Q: What does TASK on r2SCAN geometries give for 4H-SiC:Se (P63mc, [Se] = 3.0×10²¹ cm⁻³, 6.25% of Si sites) (dopants: neutral and periodic, site: quasi-cubic, neighbors: 4 C, lattice: undoped r2SCAN, site symmetry: m, SOC: off) (remark: not checked against measurements; another form is close in energy, and other methods may prefer it; one dopant per cell can't show mixed charge states)?
A: The number of free carriers per dopant in the host's bands is 0.00.

Task: estimate the LAK on r2SCAN geometries result for heavily doped InGaZnO4 (R3m) in which 1.4×10²¹ arsenic atoms per cm³ replace 11.1% of the indium atoms (crystalline, Ga and Zn in distinct layers, ordered neutral dopants, lattice constants fixed at pristine r2SCAN values, dopant site symmetry m, SOC neglected) (remark: not checked against measurements; another form is close in energy, and other methods may prefer it; one dopant per cell can't show mixed charge states).
Answer: number of free carriers per dopant in the host's bands 0.00

Task: estimate the HSE06 on r2SCAN geometries result for 4H-SiC:Ti (P63mc, [Ti] = 1.3×10²¹ cm⁻³, 2.78% of C sites) (dopants: neutral and periodic, site: quasi-cubic, neighbors: 4 Si, lattice: undoped r2SCAN, site symmetry: m, SOC: off) (remark: not checked against measurements).
Answer: number of free carriers per dopant in the host's bands 0.00 and theoretical band gap of the undoped host 3.137 eV

Task: estimate the HSE06 on r2SCAN geometries result for indium-doped α-Ga2O3 (R-3c), 3.12% Ga-site substitution, 1.3×10²¹ cm⁻³ (non-SOC calculation, ordered array of neutral impurities, host at its undoped r2SCAN lattice constants) (remark: not checked against measurements).
Answer: number of free carriers per dopant in the host's bands 0.00, theoretical band gap of the undoped host 4.616 eV and theoretical gap between the doped cell's filled and empty bands (at the sampled k-points) 4.601 eV

Q: What does TASK on r2SCAN geometries give for P63mc 4H-SiC with 1.56% substitution of Si by Mn (7.6×10²⁰ cm⁻³) (charge-neutral periodic doping, quasicubic site bonded to 4 carbon atoms, cell fixed to the undoped r2SCAN lattice, dopant site symmetry 3m, no spin-orbit interaction) (remark: not checked against measurements; another form is close in energy, and other methods may prefer it; one dopant per cell can't show mixed charge states)?
A: The number of free carriers per dopant in the host's bands is 0.00.

Task: estimate the TASK on r2SCAN+rVV10 geometries result for 2H-WS2 (P63/mmc) with Si on 2.08% of the S sites (7.7×10²⁰ cm⁻³) (bulk layered crystal, periodic array of neutral dopants, at the undoped r2SCAN+rVV10 lattice, no spin-orbit coupling) (remark: not checked against measurements; one dopant per cell can't show mixed charge states).
Answer: number of free carriers per dopant in the host's bands 0.00

Task: estimate the TASK on r2SCAN geometries result for 4H-SiC:Zn (P63mc, [Zn] = 1.3×10²¹ cm⁻³, 2.78% of C sites) (ordered neutral h-site dopants, 4 Si neighbors, undoped-host lattice (r2SCAN), site sym. 3m, w/o SOC) (remark: not checked against measurements; another form is close in energy, and other methods may prefer it; one dopant per cell can't show mixed charge states).
Answer: number of free carriers per dopant in the host's bands 0.00

Q: What does LAK on r2SCAN geometries give for 4H-SiC (P63mc) with Pb on 1.56% of the C sites (7.6×10²⁰ cm⁻³) (periodic array of neutral dopants, site beside 4 Si (hexagonal), at the undoped r2SCAN lattice, site symmetry 3m, no spin-orbit coupling) (remark: not checked against measurements; another form is close in energy, and other methods may prefer it)?
A: The number of free carriers per dopant in the host's bands is 0.00.

Task: estimate the r2SCAN meta-GGA result for bulk SnO2 (P42/mnm) in which V substitutes for 4.17 mol% of the Sn (dopant density 1.1×10²¹ cm⁻³) (non-SOC calculation, ordered array of neutral impurities, host at its undoped r2SCAN lattice constants) (remark: not checked against measurements; one dopant per cell can't show mixed charge states).
Answer: number of free carriers per dopant in the host's bands 0.00

Task: estimate the r2SCAN meta-GGA result for hafnium-doped rutile GeO2 (P42/mnm), 6.25% Ge-site substitution, 2.2×10²¹ cm⁻³ (non-SOC calculation, ordered array of neutral impurities, host at its undoped r2SCAN lattice constants) (remark: not checked against measurements).
Answer: number of free carriers per dopant in the host's bands 0.00

Task: estimate the LAK on r2SCAN geometries result for 3C-SiC (F-43m) with Pb on 6.25% of the Si sites (3.0×10²¹ cm⁻³) (periodic array of neutral dopants, at the undoped r2SCAN lattice, no spin-orbit coupling) (remark: not checked against measurements).
Answer: number of free carriers per dopant in the host's bands 0.00

Task: estimate the HSE06 on r2SCAN geometries result for 4H-SiC:V (P63mc, [V] = 3.0×10²¹ cm⁻³, 6.25% of Si sites) (periodic array of neutral dopants, site beside 4 C (quasi-cubic), at the undoped r2SCAN lattice, no spin-orbit coupling) (remark: not checked against measurements; one dopant per cell can't show mixed charge states).
Answer: number of free carriers per dopant in the host's bands 0.00